formula; symmetry; system; method; remark; result; expt.
MoS2Se2Ta; P-6m2, hexagonal; neutral V_Mo, 24-atom simulation cell; r2SCAN+D3(BJ); -; average DOS within approximately ±0.4 eV of the Fermi level 0.637 states/eV per atom; -
fluorite-type strontium chloride; Fm-3m, cubic; -; PET-OMat-S (machine-learned potential); -; enthalpy of formation -2.7 eV/atom; formation enthalpy = -2.862 eV/atom (298 K)
SrGaAl2As; P3m1; Ge substituting for Ga, 1 in 6; r²SCAN; -; "length of lattice vector a 4.250 Å; c 7.457 Å; mean dopant-site bond length (CN = 4) 2.537 Å; ΔV_atom/V_atom -0.349 %"; -
ordered Sn0.375Si0.625; P-43m, cubic; -; GGA-PBE; -; "hole effective mass (harmonic mean over directions) 0.128 m_0; frequency of the highest optical mode at Γ in the computed cell 410.9 1/cm; mixing enthalpy (reference states: Si and Sn, both in space group Fd-3m) 147.5 meV per atom"; -
S2Se2SnZr; Pm, monoclinic; neutral V_S (next to 1 Sn and 2 Zr), vs. pure elements, 24 atoms/cell; PBE+D3(BJ); -; formation energy E_f 1.8 eV; -
F12MnSb2; P-1, triclinic; two-dimensional structure, N = 2 layers; DFT-LDA; -; electron affinity 6.8 eV; -
GeSiW; I4mm, tetragonal; -; GGA-PBE; -; "average DOS within approximately ±0.2 eV of the Fermi level 0.156 states/eV per atom; average band velocity magnitude at E_F 5.018 10⁵ m/s"; -
In2S2Te; Imm2, orthorhombic; -; DFT-LDA; -; enthalpy of formation -0.5 eV/atom; -
Al4CdMgO8; F-43m, cubic; neutral Mg_Al, 28-atom simulation cell; DFT-LDA; -; "net spin magnetisation per cell 1 μB; largest atomic spin magnetic moment 0.147 μB"; -
TiV3O8; Immm; (001) surface, 9.8 Å film; GGA-PBE; -; total magnetic moment per atom 0.2 μB/atom; -
Sb2SeTe2; P1, triclinic; neutral V_Sb (site 6 of 6), vs. pure elements, 30 atoms/cell; PBE+D3(BJ); doubtful; formation energy E_f 1.4 eV; -
Al8As5In2P5; Cm, monoclinic; -; MACE-MPA-0 (machine-learned potential); -; cell volume per atom 23 Å³ per atom; -
α-quartz SiO2; P3121; (0001) surface, 5.5 Å film; PBE0@PBE; -; VBM depth below vacuum 10.0 eV; SiO2 (amorphous): ionisation energy = 9.4 eV
iron tetraboride; Pnnm, orthorhombic; (010) surface, 5.3 Å thick film; DFT-LDA; -; total magnetic moment per atom 0.0 μB/atom; -
CHf5N5Zr; Cm, monoclinic; -; GGA-PBEsol; -; "average DOS within approximately ±0.4 eV of the Fermi level 0.271 states/eV per atom; mixing energy relative to Hf6CN5 and Zr6CN5 in the C2/m structure -4.489 meV per atom"; -
Cd6S5Te; P3m1, trigonal; Li_Cd (site 4 of 6), Li doping level: 16.7%; GGA-PBEsol; -; "computed largest spacing between adjacent energy levels near the Fermi level 0.765 eV; computed energy of the lowest unoccupied state relative to the highest occupied state 0.000 eV"; -